First-principles data

- a regular Si-Si bond with added 2 H near the interface of SiO2 on Si(001) (model 2), 1.9 Å into the Si from interface 1: r2SCAN meta-GGA (remark: one site in one model; the defect moves or rebonds away from this site; not checked against measurements) passivation reaction energy (negative if exothermic) exchanging atoms with H2 molecules (Fermi level at mid-gap of Si) -0.11 eV
- N on C's site with added H near the interface of SiO2 on 4H-SiC(11-20), 2.4 Å into the 4H-SiC from interface 1: r2SCAN meta-GGA (remark: one site in one model; the passivant doesn't stay bonded at the defect; not checked against measurements) passivation reaction energy (negative if exothermic) exchanging atoms with H2 molecules (Fermi level at mid-gap of 4H-SiC) -0.71 eV
- As on Ga's site with added H near the interface of Al2O3 on As-terminated In0.5Ga0.5As(001), 8.3 Å into the In0.5Ga0.5As from interface 1, the upper As-terminated (001) face of In0.5Ga0.5As against Al2O3: HSE06 hybrid DFT (remark: one site in one model; the passivant doesn't stay bonded at the defect; not checked against measurements) passivation reaction energy (negative if exothermic) exchanging atoms with H2 molecules (Fermi level at mid-gap of In0.5Ga0.5As) 0.16 eV
- V_O with 2 added H near the a-Al<sub>2</sub>O<sub>3</sub>/a-InGaZn<sub>4</sub>O<sub>7</sub> interface, at a depth of 6.4 Å in amorphous InGaZn<sub>4</sub>O<sub>7</sub> from interface 1: r2SCAN meta-GGA (remark: one site in one model; a lower structure may be missing; the passivant doesn't stay bonded at the defect; includes a wider rearrangement of the stack; not checked against measurements) passivation reaction energy (negative if exothermic) exchanging atoms with H2 molecules (Fermi level at mid-gap of amorphous InGaZn4O7) -2.46 eV
- N dangling bond (backed by three Ga) with added H near the interface of SiO2 on the polar faces of Al0.25Ga0.75N, 1.1 Å inside Al<sub>0.25</sub>Ga<sub>0.75</sub>N from interface 2, SiO<sub>2</sub>/Al<sub>0.25</sub>Ga<sub>0.75</sub>N on the (000-1) N face: HISS (remark: one site in one model; a lower structure may be missing; not checked against measurements) passivation reaction energy (negative if exothermic) exchanging atoms with H2 molecules (Fermi level at mid-gap of Al0.25Ga0.75N) -2.41 eV
- an O vacancy with added H near the interface of amorphous HfO2 on amorphous InGaZnO4, 1.1 Å into the amorphous HfO2 from interface 1: HSE06 hybrid DFT (remark: one site in one model; a nearby site is lower; a lower state of another sort isn't counted; a lower structure may be missing; the passivant doesn't stay bonded at the defect; includes a wider rearrangement of the stack; not checked against measurements) passivation reaction energy (negative if exothermic) exchanging atoms with H2 molecules (Fermi level at mid-gap of amorphous InGaZnO4) -4.31 eV
- N_O + H near the interface of amorphous Al<sub>2</sub>O<sub>3</sub> on amorphous InGaZnO<sub>4</sub>, at a depth of 2.5 Å in amorphous InGaZnO<sub>4</sub> from interface 1: HISS (remark: one site in one model; includes a wider rearrangement of the stack; its depth differs with its charge; the passivant doesn't stay bonded at the defect; not checked against measurements) passivation reaction energy (negative if exothermic) exchanging atoms with H2 molecules (Fermi level at mid-gap of amorphous InGaZnO4) -2.12 eV
- an O vacancy with added H near the interface of amorphous HfO2 on amorphous InGa3Zn2O8, 0.1 Å into the amorphous HfO2 from interface 2: r2SCAN meta-GGA (remark: one site in one model; the defect moves or rebonds away from this site; a lower structure may be missing; the passivant doesn't stay bonded at the defect; a nearby site is lower; a lower state of another sort isn't counted; not checked against measurements) passivation reaction energy (negative if exothermic) exchanging atoms with H2 molecules (Fermi level at mid-gap of amorphous InGa3Zn2O8) -0.25 eV
- V_O with 2 added H near the a-HfO<sub>2</sub>/a-In<sub>3</sub>GaZn<sub>2</sub>O<sub>8</sub> interface, at a depth of 0.5 Å in amorphous In<sub>3</sub>GaZn<sub>2</sub>O<sub>8</sub> from interface 2: HISS (remark: one site in one model; the defect moves or rebonds away from this site; a lower structure may be missing; the passivant doesn't stay bonded at the defect; its depth differs with its charge; not checked against measurements) passivation reaction energy (negative if exothermic) exchanging atoms with H2 molecules (Fermi level at mid-gap of amorphous In3GaZn2O8) -2.80 eV
- V_O with 2 added H near the a-HfO<sub>2</sub>/a-In<sub>2</sub>O<sub>3</sub> interface, at a depth of 2.4 Å in amorphous In<sub>2</sub>O<sub>3</sub> from interface 1: HISS (remark: one site in one model; a lower structure may be missing; the passivant doesn't stay bonded at the defect; a nearby site is lower; a lower state of another sort isn't counted; not checked against measurements) passivation reaction energy (negative if exothermic) exchanging atoms with H2 molecules (Fermi level at mid-gap of amorphous In2O3) -3.14 eV
- Se vacancy with added 2 H near the interface of amorphous HfO2 on monolayer WSe2, at a depth of 1.6 Å in single-layer WSe<sub>2</sub> from interface 1: r2SCAN+rVV10 (remark: one site in one model; not checked against measurements) passivation reaction energy (negative if exothermic) exchanging atoms with H2 molecules (Fermi level at mid-gap of monolayer WSe2) -0.56 eV
- Ge dangling bond (backed by three Si) with added H near the interface of SiO2 on relaxed Si0.75Ge0.25(001), 0.6 Å from interface 2 on the Si<sub>0.75</sub>Ge<sub>0.25</sub> side: HSE06 hybrid DFT (remark: one site in one model; a lower structure may be missing; this method missed its lab check) passivation reaction energy (negative if exothermic) exchanging atoms with H2 molecules (Fermi level at mid-gap of Si0.75Ge0.25) -0.88 eV
- H-decorated O vacancy near the interface of amorphous HfO<sub>2</sub> on amorphous InGaZn<sub>4</sub>O<sub>7</sub>, at a depth of 5.4 Å in amorphous HfO<sub>2</sub> from interface 1: r2SCAN meta-GGA (remark: one site in one model; the defect moves or rebonds away from this site; a lower structure may be missing; the passivant doesn't stay bonded at the defect; not checked against measurements) passivation reaction energy (negative if exothermic) exchanging atoms with H2 molecules (Fermi level at mid-gap of amorphous InGaZn4O7) -1.81 eV
- As dangling bond (backed by two Ga and one As) with added H near the interface of Al2O3 on As-terminated GaAs(001), 1.2 Å inside GaAs from interface 2, where its bottom As-terminated (001) surface meets Al<sub>2</sub>O<sub>3</sub>: r2SCAN meta-GGA (remark: one site in one model; a lower structure may be missing; not checked against measurements) passivation reaction energy (negative if exothermic) exchanging atoms with H2 molecules (Fermi level at mid-gap of GaAs) 0.50 eV
- an O dangling bond (backed by two Al) with added H near the interface of amorphous Al2O3 on monolayer MoS2, 1.7 Å into the amorphous Al2O3 from interface 1: r2SCAN+rVV10 (remark: one site in one model; a lower structure may be missing; not checked against measurements) passivation reaction energy (negative if exothermic) exchanging atoms with H2 molecules (Fermi level at mid-gap of monolayer MoS2) -2.10 eV
- (001) silicon with a Si<sub>4</sub>O<sub>5</sub>N<sub>2</sub> overlayer, Si dangling bond (backed by three Si, a model of the Pb1 centre) with added H near the interface, located in Si, interface 2 at a distance of 1.1 Å: HSE06 hybrid DFT (remark: one site in one model; a lower structure may be missing; this method missed its lab check) passivation reaction energy (negative if exothermic) exchanging atoms with H2 molecules (Fermi level at mid-gap of Si) -1.06 eV